{"formula": "Cu2AgRbI4", "sg": "No. 3", "xc": "r²SCAN+rVV10", "ρ [g/cc]": 4.93, "ΔE vs. competing phases [meV atom⁻¹]": 46, "E_coh [eV/atom]": 2.81}
{"formula": "CoCrO4", "sg": "Cmcm", "xc": "r²SCAN+rVV10", "bulk modulus B_0 [GPa]": 87}
{"formula": "Ra4TiSi3O12", "sg": "P1", "xc": "HSE06", "computed minimum direct energy gap [eV]": 5.55, "ρ [g/cc]": 5.78, "ΔE vs. competing phases [meV atom⁻¹]": 18}
{"formula": "SmAg2Ge2", "sg": "I4/mmm", "xc": "r2SCAN", "E_form [eV/atom]": -0.45}
{"formula": "Be2TaC2", "sg": "No. 164", "case": "spin polarisation off", "xc": "PBE", "E_form [eV/atom]": -0.33}
{"formula": "Mg4Sb2O9", "sg": "P-3c1", "xc": "diffusion Monte Carlo on cohesion (with LDA's fixed nodes)", "atomisation energy per atom calculated with diffusion QMC [eV/atom]": 4.89}
{"formula": "Co2V", "sg": "No. 62", "xc": "PBEsol", "V/N [Å³/atom]": 10.8}
{"formula": "Ti3Zr2SiSb3", "sg": "No. 193", "xc": "r²SCAN+rVV10", "V/N [Å³/atom]": 19.0}
{"formula": "MnV2", "sg": "No. 139", "xc": "r2SCAN", "remark": "the magnetic order is undecided", "net magnetization [Bohr magnetons per atom]": 0.00}
{"formula": "In2ZnPbSe4", "sg": "No. 23", "xc": "r²SCAN+rVV10", "E_form [eV/atom]": -0.58}
{"formula": "CaAuP", "sg": "P63/mmc", "xc": "r2SCAN", "computed bandgap energy [eV]": 0.00}
{"formula": "chalcopyrite AgTlSe2", "xc": "r²SCAN+rVV10", "net magnetization [Bohr magnetons per atom]": 0.00}
{"formula": "MoScMn2O6", "sg": "No. 1", "xc": "r2SCAN", "computed minimum direct energy gap [eV]": 0.36}
{"formula": "SnNiNb", "sg": "No. 194", "case": "spin polarisation off", "xc": "r2SCAN", "ρ [g/cc]": 9.11, "E_coh [eV/atom]": 4.94, "density of states at the Fermi level [per eV per atom]": 0.44}
{"formula": "HgMg2F6", "sg": "No. 31", "xc": "HSE06", "computed minimum direct energy gap [eV]": 3.88}
{"formula": "Cu5LiSi2", "sg": "No. 38", "xc": "r2SCAN", "net magnetization [Bohr magnetons per atom]": 0.00}
{"formula": "Nb3N2", "sg": "No. 194", "case": "spin polarisation off", "xc": "r2SCAN", "V/N [Å³/atom]": 12.4}
{"formula": "Al3Tl2K2F13", "sg": "No. 11", "xc": "r²SCAN+rVV10", "V/N [Å³/atom]": 14.7}
{"formula": "NiOsAl2", "sg": "I4/mmm", "xc": "r2SCAN", "net magnetization [Bohr magnetons per atom]": 0.00}
{"formula": "KLuCo2O5", "sg": "P4/mmm", "xc": "r²SCAN+U", "net magnetization [Bohr magnetons per atom]": 0.00}
{"formula": "Nb2CS2", "sg": "No. 166", "xc": "r²SCAN+D3", "net magnetization [Bohr magnetons per atom]": 0.00}
{"formula": "Ga5Cu4Gd2P9", "sg": "No. 160", "xc": "r2SCAN", "ρ [g/cc]": 5.27, "ΔE vs. competing phases [meV atom⁻¹]": 70, "E_coh [eV/atom]": 4.01, "density of states at the Fermi level [per eV per atom]": 0.15}
{"formula": "fluorite-type BaCl2", "xc": "DD-r²SCANH with spin-orbit coupling", "computed bandgap energy [eV]": 8.62}
{"formula": "EuSrP2O6", "sg": "No. 156", "xc": "r2SCAN", "remark": "the magnetic order is undecided", "net magnetization [Bohr magnetons per atom]": 0.70}
{"formula": "ZrAg2Tl2Se4", "sg": "No. 12", "xc": "r²SCAN+rVV10", "ρ [g/cc]": 7.79, "ΔE vs. competing phases [meV atom⁻¹]": 13, "E_coh [eV/atom]": 3.83}
{"formula": "ReFeLa2N6", "sg": "No. 225", "xc": "r2SCAN", "max. atomic moment [Bohr magnetons]": 1.98, "volume magnetization μ_0M [T]": 0.31, "unsigned degree of spin polarisation at E_F [%]": 84, "ferromagnetic stabilization energy relative to the lowest competing magnetic order [meV per magnetic atom]": 112}
{"formula": "Rb2TlAuS2", "sg": "Cc", "xc": "r²SCAN+rVV10", "ρ [g/cc]": 5.38, "E_coh [eV/atom]": 3.16}
{"formula": "TcReTi2", "sg": "No. 225", "xc": "r2SCAN", "net magnetization [Bohr magnetons per atom]": 0.00}
{"formula": "Mg5N2S2", "sg": "No. 164", "xc": "r2SCAN", "ρ [g/cc]": 2.49, "ΔE vs. competing phases [meV atom⁻¹]": 134, "E_coh [eV/atom]": 3.80}
{"formula": "half-Heusler MgLiAs", "xc": "r2SCAN", "E_form [eV/atom]": -0.57}
{"formula": "GdBrF", "sg": "No. 160", "xc": "r²SCAN+rVV10", "ρ [g/cc]": 6.44, "ΔE vs. competing phases [meV atom⁻¹]": 227, "E_coh [eV/atom]": 4.96}
{"formula": "Mn3W2Br12", "sg": "C2/m", "xc": "r²SCAN+U+rVV10", "ρ [g/cc]": 4.97}